DFT results

When Ti2Ni2Al intermetallic (P4/mbm) is calculated with EAM (force field), the minimum optical phonon frequency ω_min at the Γ point (imaginary modes negative) is -39.01 1/cm. When BaSbSe2F (P21/c) is calculated with rVV10, the minimum optical phonon frequency ω_min at the Γ point (imaginary modes negative) is 28.45 1/cm. When HfSnS2 (hafnium tin sulfide) (R-3m) is calculated with GGA-PBEsol, the minimum optical phonon frequency ω_min at the Γ point (imaginary modes negative) is 29.76 1/cm. We ran PET-OMat-S (machine-learned potential) on Ca5Zn4Ga (P4/mmm) and found that its minimum optical phonon frequency ω_min at the Γ point (imaginary modes negative) is 49.16 1/cm. We ran PET-OMat-S (machine-learned potential) on NiAu4Zn3 intermetallic (P4/mmm) and found that its minimum optical phonon frequency ω_min at the Γ point (imaginary modes negative) is 40.28 1/cm. When PdZn5 intermetallic (P-62m) is calculated with PET-OMAD-S (machine-learned potential), the minimum optical phonon frequency ω_min at the Γ point (imaginary modes negative) is 87.44 1/cm. When Cr5Fe3 intermetallic (Cmmm) is calculated with MEAM (force field), the minimum optical phonon frequency ω_min at the Γ point (imaginary modes negative) is 61.57 1/cm. When Nb2Fe intermetallic (I4/mcm) is calculated with PET-OMat-S (machine-learned potential), the minimum optical phonon frequency ω_min at the Γ point (imaginary modes negative) is 78.31 1/cm. We ran GGA-PBEsol on RhCo intermetallic (P4mm) and found that its minimum optical phonon frequency ω_min at the Γ point (imaginary modes negative) is 103.2 1/cm. When K2CdSbH (P21/m) is calculated with GGA-PBEsol, the minimum optical phonon frequency ω_min at the Γ point (imaginary modes negative) is 51.25 1/cm. We ran PET-OMat-S (machine-learned potential) on SrCu2SiS4 (I-42m) and found that its minimum optical phonon frequency ω_min at the Γ point (imaginary modes negative) is 52.80 1/cm. We ran SevenNet-0 (machine-learned potential) on HfPd2Cu intermetallic (I4/mmm) and found that its minimum optical phonon frequency ω_min at the Γ point (imaginary modes negative) is 94.41 1/cm.